Calculated properties

Lu5Mg24 (space group I-43m); r²SCAN; largest site-resolved magnetic moment 0.12 μB; saturation magnetization 0.01 T; absolute spin polarisation at the Fermi level 9 %
tetragonal Cu₁₃Ti₅Se₁₆ (space group I-42m, No. 121); r2SCAN+rVV10 (remark: the magnetic order is undecided); largest site-resolved magnetic moment 0.88 μB; saturation magnetization 0.02 T; absolute spin polarisation at the Fermi level 100 %; energetic preference for ferromagnetism over the lowest-lying alternative ordering 0.0 meV per magnetic atom
KNi4Se4 (space group Cmmm); r2SCAN+rVV10 (remark: the magnetic order is undecided); largest site-resolved magnetic moment 0.91 μB; saturation magnetization 0.00 T; absolute spin polarisation at the Fermi level 0.0 %; energetic preference for ferromagnetism over the lowest-lying alternative ordering -2 meV per magnetic atom
tetragonal PaSbTe (space group I4/mmm, No. 139); r2SCAN+rVV10; largest site-resolved magnetic moment 1.14 μB; saturation magnetization 0.00 T; absolute spin polarisation at the Fermi level 0.0 %; energetic preference for ferromagnetism over the lowest-lying alternative ordering -22 meV per magnetic atom
rhombohedral MnThI₆ (space group R3, No. 146); r2SCAN+rVV10; largest site-resolved magnetic moment 4.55 μB; saturation magnetization 0.00 T; energetic preference for ferromagnetism over the lowest-lying alternative ordering -1 meV per magnetic atom
orthorhombic EuAgBi (space group Pnma, No. 62); r²SCAN; largest site-resolved magnetic moment 6.92 μB; saturation magnetization 0.97 T; absolute spin polarisation at the Fermi level 97 %; energetic preference for ferromagnetism over the lowest-lying alternative ordering 8 meV per magnetic atom
tetragonal Mn₂Pt₃ (space group I4/mmm, No. 139); GGA-PBE; largest site-resolved magnetic moment 3.58 μB; saturation magnetization 0.00 T; absolute spin polarisation at the Fermi level 0.0 %; energetic preference for ferromagnetism over the lowest-lying alternative ordering -298.7 meV per magnetic atom
triclinic Fe₅Ti₃O₁₂ (space group P1, No. 1); r2SCAN+U; largest site-resolved magnetic moment 3.90 μB; saturation magnetization 0.00 T; energetic preference for ferromagnetism over the lowest-lying alternative ordering -68 meV per magnetic atom
monoclinic Er₂CoGe₂ (space group C2/m, No. 12); r²SCAN (remark: 4f moments left out); largest site-resolved magnetic moment 0.89 μB; saturation magnetization 0.00 T; absolute spin polarisation at the Fermi level 0.0 %; energetic preference for ferromagnetism over the lowest-lying alternative ordering -11 meV per magnetic atom
tetragonal LiMnVF₆ (space group P4₂nm, No. 102); r2SCAN+U; largest site-resolved magnetic moment 4.23 μB; saturation magnetization 0.00 T; energetic preference for ferromagnetism over the lowest-lying alternative ordering -4 meV per magnetic atom
rhombohedral TiVN₂ (space group R-3m, No. 166); r²SCAN; largest site-resolved magnetic moment 1.40 μB; saturation magnetization 0.00 T; absolute spin polarisation at the Fermi level 0.0 %; energetic preference for ferromagnetism over the lowest-lying alternative ordering -197 meV per magnetic atom
monoclinic CaCo₄O₅ (space group C2/c, No. 15); r2SCAN+U; largest site-resolved magnetic moment 2.46 μB; saturation magnetization 0.00 T; energetic preference for ferromagnetism over the lowest-lying alternative ordering -43.6 meV per magnetic atom
tetragonal FeOF (iron oxyfluoride) (space group I4₁md, No. 109); r²SCAN; largest site-resolved magnetic moment 3.77 μB; saturation magnetization 0.00 T; energetic preference for ferromagnetism over the lowest-lying alternative ordering -295 meV per magnetic atom; vs experiment: FeOF (P42/mnm): ordered moment 4.8 μB (for Fe, 4.2 K)
tetragonal Ho₂NiPt₇ (space group P4/mmm, No. 123); r²SCAN (remark: 4f moments left out; the magnetic order is undecided); largest site-resolved magnetic moment 1.25 μB; saturation magnetization 0.00 T; absolute spin polarisation at the Fermi level 0.0 %; energetic preference for ferromagnetism over the lowest-lying alternative ordering -5 meV per magnetic atom
Mn2ZrSn (space group Fm-3m); r²SCAN; largest site-resolved magnetic moment 3.59 μB; saturation magnetization 1.00 T; absolute spin polarisation at the Fermi level 42 %; energetic preference for ferromagnetism over the lowest-lying alternative ordering 68 meV per magnetic atom
cubic CaMo₂O₄ (space group Fd-3m, No. 227); r2SCAN+U; largest site-resolved magnetic moment 1.77 μB; saturation magnetization 0.00 T; energetic preference for ferromagnetism over the lowest-lying alternative ordering -81.3 meV per magnetic atom
cubic K₂CoCl₆ (space group Fm-3m, No. 225); GGA-PBE; largest site-resolved magnetic moment 0.86 μB; saturation magnetization 0.05 T; absolute spin polarisation at the Fermi level 95 %; energetic preference for ferromagnetism over the lowest-lying alternative ordering 2 meV per magnetic atom
tetragonal Mn₂Ni₄CuSb (space group I4/mmm, No. 139); r²SCAN; largest site-resolved magnetic moment 3.80 μB; saturation magnetization 1.14 T; absolute spin polarisation at the Fermi level 44 %; energetic preference for ferromagnetism over the lowest-lying alternative ordering 15 meV per magnetic atom
orthorhombic AgBaGdTe₃ (space group Cmcm, No. 63); r2SCAN+rVV10 (remark: the magnetic order is undecided); largest site-resolved magnetic moment 7.02 μB; saturation magnetization 0.00 T; energetic preference for ferromagnetism over the lowest-lying alternative ordering 0.0 meV per magnetic atom
Eu3Au2 (space group R-3); r²SCAN; largest site-resolved magnetic moment 6.92 μB; saturation magnetization 1.74 T; absolute spin polarisation at the Fermi level 63 %; energetic preference for ferromagnetism over the lowest-lying alternative ordering 12 meV per magnetic atom
orthorhombic GdMoO₃ (space group Pnma, No. 62); r²SCAN; largest site-resolved magnetic moment 6.83 μB; saturation magnetization 0.00 T
CuFeSeS (space group Cmm2); r²SCAN; largest site-resolved magnetic moment 3.22 μB; saturation magnetization 0.00 T
spinel Lu₂MnSe₄; GGA-PBE; largest site-resolved magnetic moment 4.20 μB; saturation magnetization 0.00 T; energetic preference for ferromagnetism over the lowest-lying alternative ordering -11 meV per magnetic atom
eta carbide (Fe₂C); GGA-PBE; largest site-resolved magnetic moment 1.57 μB; saturation magnetization 1.32 T; absolute spin polarisation at the Fermi level 53 %; energetic preference for ferromagnetism over the lowest-lying alternative ordering 89 meV per magnetic atom; vs experiment: Fe2C (ε): saturation moment per atom 1.15 μB